Calculated properties

gaseous SiCpF3, name: (cyclopentadienyl)trifluorosilane / ωB97M-V without VV10//ωB97X-D3(BJ) (remark: not checked against measurements) / rotationally averaged electronic polarisability in the static limit 11.4 Å3
gaseous Si(O)MeF, name: fluoro(methyl)oxosilicon / ωB97M-V without VV10//ωB97X-D3(BJ) (remark: not checked against measurements) / rotationally averaged electronic polarisability in the static limit 5.88 Å3
gaseous Mo(CNMe), name: (methyl isocyanide)molybdenum / ωB97M-V without VV10//ωB97X-D3(BJ) (remark: not checked against measurements; a ground state's spin is unsure) / rotationally averaged electronic polarisability in the static limit 16.6 Å3
gaseous Pt(CO)2(SMe2), name: dicarbonyl(dimethyl sulfide)platinum / ωB97M-V without VV10//ωB97X-D3(BJ) (remark: not checked against measurements) / rotationally averaged electronic polarisability in the static limit 17.4 Å3
gaseous SnH(NMe2)2, name: bis(dimethylamido)hydridotin / ωB97M-V without VV10//ωB97X-D3(BJ) (remark: not checked against measurements) / rotationally averaged electronic polarisability in the static limit 19.0 Å3
gaseous LaCl3(OMe2), name: trichloro(dimethyl ether)lanthanum / ωB97M-V without VV10//ωB97X-D3(BJ) (remark: not checked against measurements) / rotationally averaged electronic polarisability in the static limit 17.6 Å3
gaseous SnOBr, name: bromooxotin / ωB97M-V without VV10//ωB97X-D3(BJ) (remark: not checked against measurements) / rotationally averaged electronic polarisability in the static limit 10.1 Å3
gaseous ZrF, name: zirconium monofluoride / ωB97M-V without VV10//ωB97X-D3(BJ) (remark: not checked against measurements; a ground state's spin is unsure) / rotationally averaged electronic polarisability in the static limit 15.3 Å3
gaseous Pd(allyl)(NH2), name: (allyl)(amido)palladium / ωB97M-V without VV10//ωB97X-D3(BJ) (remark: not checked against measurements) / rotationally averaged electronic polarisability in the static limit 12.8 Å3
gaseous LuMe2, name: dimethyllutetium / ωB97M-V without VV10//ωB97X-D3(BJ) (remark: not checked against measurements) / rotationally averaged electronic polarisability in the static limit 17.5 Å3
gaseous Zr(NH2)2(NMe2)2, name: diamidobis(dimethylamido)zirconium / ωB97M-V without VV10//ωB97X-D3(BJ) (remark: not checked against measurements) / rotationally averaged electronic polarisability in the static limit 20.1 Å3
gaseous PtF6, name: platinum hexafluoride / ωB97M-V without VV10//ωB97X-D3(BJ) (remark: not checked against measurements) / rotationally averaged electronic polarisability in the static limit 9.01 Å3
gaseous MoCp2, name: bis(cyclopentadienyl)molybdenum / ωB97M-V without VV10//ωB97X-D3(BJ) (remark: not checked against measurements) / rotationally averaged electronic polarisability in the static limit 20.5 Å3
gaseous SiCl(NMe2)2, name: chlorobis(dimethylamido)silicon / ωB97M-V without VV10//ωB97X-D3(BJ) (remark: not checked against measurements) / rotationally averaged electronic polarisability in the static limit 17.0 Å3
gaseous CF3SO3H, name: trifluoromethanesulfonic acid / ωB97M-V without VV10//ωB97X-D3(BJ) (remark: not checked against measurements) / rotationally averaged electronic polarisability in the static limit 6.95 Å3
gaseous NbF2Cl2, name: dichlorodifluoroniobium / ωB97M-V without VV10//ωB97X-D3(BJ) (remark: not checked against measurements) / rotationally averaged electronic polarisability in the static limit 10.1 Å3
gaseous ZrCl3(NEt2), name: trichloro(diethylamido)zirconium / ωB97M-V without VV10//ωB97X-D3(BJ) (remark: not checked against measurements) / rotationally averaged electronic polarisability in the static limit 21.1 Å3
gaseous GeCl3(NMe2), name: trichloro(dimethylamino)germane / ωB97M-V without VV10//ωB97X-D3(BJ) (remark: not checked against measurements) / rotationally averaged electronic polarisability in the static limit 15.5 Å3
gaseous NbOCl2, name: dichlorooxoniobium / ωB97M-V without VV10//ωB97X-D3(BJ) (remark: not checked against measurements) / rotationally averaged electronic polarisability in the static limit 10.4 Å3
gaseous Ru(CO)(NH3), name: ammine(carbonyl)ruthenium / ωB97M-V without VV10//ωB97X-D3(BJ) (remark: not checked against measurements) / rotationally averaged electronic polarisability in the static limit 10.9 Å3
gaseous InH3(NCMe), name: (acetonitrile)trihydridoindium / ωB97M-V without VV10//ωB97X-D3(BJ) (remark: not checked against measurements) / rotationally averaged electronic polarisability in the static limit 10.9 Å3
gaseous Mo(O)H, name: hydridooxomolybdenum / ωB97M-V without VV10//ωB97X-D3(BJ) (remark: not checked against measurements) / rotationally averaged electronic polarisability in the static limit 8.62 Å3
gaseous SiMe3(iBu), name: isobutyltrimethylsilane / ωB97M-V without VV10//ωB97X-D3(BJ) (remark: not checked against measurements) / rotationally averaged electronic polarisability in the static limit 17.0 Å3
gaseous ZnMeI, name: iodo(methyl)zinc / ωB97M-V without VV10//ωB97X-D3(BJ) (remark: not checked against measurements) / rotationally averaged electronic polarisability in the static limit 11.2 Å3